First-principles data

When rhombohedral Cs2BrCl5 [R-3m] is calculated with r2SCAN+rVV10, the formation energy is -1.34 eV per atom.